Computed values

With transition-state theory on r2SCAN+rVV10, we obtain for the reaction O-H* + RuO4 → O-RuO3(OH)* at a full inhibitor layer of CF3COOH (bound by CF3COOH + OH* → C2O2F3* + H2O; 3.4 per nm²), less one molecule per cell, on amorphous SiO2 with 4.1 OH per nm² (1.45 nm² cell, gas at 10 Pa) (remark: not checked against measurements; one patch of a glass that a learned potential made; the slab has a lower form; with estimated vibrations) an Arrhenius activation energy for reaction from the adsorbed state (250 °C) of 1.14 eV, a log10 of the frequency factor for reaction of the adsorbed molecule in s⁻¹ at 250 °C of 11.2, a log10 k_fwd (k_fwd in s⁻¹, adsorbed reactant) at 250 °C of 0.2, a log10 of the back-reaction rate constant in s⁻¹ at 250 °C of 11.6 and a log10 of the forward turnover frequency in s⁻¹ at 250 °C, neglecting the reverse reaction of -7.0.